DFT results

## ZrNbMn2 [P4/mmm]
r²SCAN results
net moment: 0.00 μB per atom

## Sr3Ni3Zn [Cmcm]
r²SCAN results
field gradient Vzz (Zn): -6.97 ×10²¹ V/m²
field gradient's asymmetry (Zn): 0.70
quadrupole coupling size (Zn): 20.6 MHz
highest NQR line (Zn): 5.72 MHz

## Ca3Rh2Zn3 [Cmcm]
r²SCAN results
resistivity times mean free path along worst axis: 36.5 ×10⁻¹⁶ Ω m²

## Cu(NO3)2·6H2O [P-1]
r2SCAN+rVV10 shifted to the HSE06 gap results
onset of direct absorption at 1 per μm: 4.57 eV
calculated onset above band gap: 0.04 eV
onset of direct absorption at 10 per μm: 7.89 eV
direct absorption at 589 nm: 0.00 per μm
efficiency of an ideal solar cell 0.5 μm thick by direct absorption: 0.0 %

## Y3Cu11 [Immm]
r²SCAN results
unscreened plasma energy of free electrons: 4.19 eV
least unscreened plasma energy over polarisations: 3.52 eV
lowest plasmon: 12.43 eV
plasmonic quality −ε1/ε2 at 633 nm: 0.57
sunlight absorbed by an opaque piece: 32 %
daylight through a 10 nm film: 31 %

## Sr2La4Sb3N2 [I4/mmm]
r2SCAN+rVV10 results
states at the Fermi level: 0.26 per eV per atom

## TaNbW [Fmm2]
r²SCAN results
states at Fermi level with spin-orbit coupling: 0.95 per eV per atom
cohesive energy with spin-orbit coupling: 7.18 eV/atom

## VW5Mo4 [P4/mmm]
r²SCAN results
states at Fermi level with spin-orbit coupling: 0.44 per eV per atom

## Na2CeSnI8 [P2/m], 119Sn Mössbauer spectrum
r2SCAN+rVV10 results
isomer shift against CaSnO3 or SnO2 (Sn): 3.26 mm/s
quadrupole splitting (Sn): 0.57 mm/s
field gradient Vzz (Sn): -6.90 ×10²¹ V/m²
field gradient's asymmetry (Sn): 0.04

## Rb2Li2RhO4 [C2/m]
r²SCAN results
calculated band gap: 0.13 eV

## Rb2Cu2HgCl6 [C2/m]
r2SCAN+rVV10 results
volume: 26.5 Å³ per atom

## HfV2Ru5B2 [P4/mbm]
r²SCAN results
resistivity times mean free path along worst axis: 85.4 ×10⁻¹⁶ Ω m²

## Sc3GaO [Pm-3m]
r²SCAN results
volume: 16.3 Å³ per atom

## hcp Cu
r²SCAN results
colour CIELAB (L*): 86
colour CIELAB (a*): 0.00
colour CIELAB (b*): 5
colour CIELAB (C*): 5

## Mn2Nb3VO12 [Pc]
r2SCAN+U results
energy of formation: -2.72 eV per atom

## LaNi [Pnma]
r²SCAN results
resistivity times mean free path along worst axis: 27.6 ×10⁻¹⁶ Ω m²

## Sc3Zn2Ga4 [C2/m]
r²SCAN results
resistivity times mean free path along worst axis: 16.4 ×10⁻¹⁶ Ω m²

## RbLuS2 [R-3m]
r2SCAN+rVV10 results
mean Bader charge (Rb): 0.79 e
mean Bader charge (Lu): 2.00 e
mean Bader charge (S): -1.40 e

## Ca5Rh12Ga7 [R-3m]
r²SCAN results
permittivity at 633 nm (ε1): -8.7
permittivity at 633 nm (ε2): 17

## Ti3IrTe6 [R-3]
r²SCAN results
mean Bader charge (Ti): 1.41 e
mean Bader charge (Ir): -0.36 e
mean Bader charge (Te): -0.65 e

## SiP [P-3m1]
r2SCAN+rVV10 results
distance to the next valence band: 1.55 eV

## Y2ScN3 [Immm]
r²SCAN results
elastic constant (C44): 139 GPa
elastic constant (C55): 126 GPa
elastic constant (C66): 141 GPa

## RbLiFeBr4 [I-4]
r2SCAN+U+rVV10 results
hole mass (in the ab plane): 5.7 m_e

## ZnFeSnF6 [C2]
r2SCAN+U results
nearest neighbours (Fe–F): 1.98 Å
nearest neighbours (Zn–F): 2.01 Å
nearest neighbours (Sn–F): 2.26 Å

## Sc2RuAl4Ge2 [I4/mmm]
r²SCAN results
permittivity at 633 nm (ε1): 4.8
permittivity at 633 nm (ε2): 15

## CaFe2P2 [I4/mmm]
r²SCAN results
field gradient Vzz (P): 1.54 ×10²¹ V/m²
field gradient's asymmetry (P): 0.82

## Cu8Zn2Al [C2/m]
r²SCAN results
reflectance (450 nm): 41 %
reflectance (550 nm): 77 %
reflectance (633 nm): 92 %
reflectance (650 nm): 93 %

## Pd8ZnSb2 [C2/m]
r²SCAN results
reflectance (450 nm): 52 %
reflectance (550 nm): 57 %
reflectance (633 nm): 58 %
reflectance (650 nm): 58 %

## TiFe6P4 [P-6m2]
r²SCAN results
energy of formation: -0.48 eV per atom

## chursinite (Hg3AsO4)
r²SCAN results
elastic constant (C44): 39.5 GPa
elastic constant (C55): 12.3 GPa
elastic constant (C66): 12.5 GPa
elastic constant (C15): -2.9 GPa
elastic constant (C25): -1.1 GPa
elastic constant (C35): 0.0 GPa

## TbOsGa3 [Pm-3m]
r²SCAN results
electrons per atom (filled shells, Ga 4p): 2.0
band centre from the Fermi level (filled shells, Ga 4p): -3.45 eV

## Tl2CdCl2F2 [I4/mmm]
r²SCAN results
mean electron mass: 0.47 electron masses